Computed values

1. TiAlB4 (space group Pmmm, #47): PBE electronic density of states near the Fermi level (within about 0.2 eV) 0.155 states/eV per atom
2. SnGe2SiO8 (space group Imm2, #44), under biaxial strain of -1.5% in the (100) plane: rigid-ion Morse (force field) average volume per atom 9.6 A^3/atom
3. Sr2FeTeO6 (space group I4/m, #87): r2SCAN (remark: doubtful: it includes the strain energy of another functional's geometry) formation enthalpy -2.16 eV atom⁻¹
4. MnTaNbO6 (space group P4_2nm, #102), same cell size and shape as MgTaNbO6: SCAN maximum local spin moment 4.392 Bohr magnetons
5. In4GaAlN6 (space group P3m1): HSE06@PBE calculated band gap 1.17 eV
6. InAl5N6 (space group R32, #155): HSE06@PBE calculated direct gap Eg,dir 3.292 eV
7. LiScZn4Ge4 (space group P4mm, #99), same cell size and shape as LiLaZn4Ge4: PBEsol electronic density of states near the Fermi level (within about 0.2 eV) 0.279 states/eV per atom
8. hafnium nitride (space group P6_3/mmc, #194): r2SCAN bulk elastic modulus 285 GPa; vs measured: HfN (rock salt, Fm-3m): bulk modulus 306 GPa (from single-crystal elastic constants)
9. α-iron: LAK net magnetization 2.75 μ_B/atom; vs measured: saturation moment per atom 2.22 μB (ground state)
10. LuFe6Ge3Si3 (space group P-6m2, #187), ferromagnetically ordered: PBE net magnetization 0.54 μ_B/atom
11. GePbCSn (space group R3m, #160): LDA formation enthalpy 0.86 eV atom⁻¹
12. In2TeS (space group Fdd2): PBEsol (remark: doubtful: it includes the strain energy of another functional's geometry) ΔE relative to the Pmn21 configuration -10.42 meV per atom
13. TiMoN2 (space group P-6, #174), (0001) biaxial strain, ε∥ = +4.5%, ε⊥ = 0: WC calculated band gap 0.00 eV
14. RuAsP (space group Pmn21): r2SCAN G_Hill 133.6 GPa, E_VRH 321.5 GPa, Poisson's ratio νH in the Hill approximation 0.203, polycrystalline longitudinal elastic wave velocity vl 7.009 km s⁻¹, transverse elastic wave velocity in the polycrystal 4.278 km s⁻¹
15. YAgGe (space group P-62m, #189), under uniaxial strain of -3% in the [11-20] direction: PBEsol E_strained − E_unstrained 7.549 meV per atom, uniaxial stress (+ tensile, − compressive) -4.079 GPa
16. HfZrGe2Se8 (space group C222): PBE average volume per atom 28.6 A^3/atom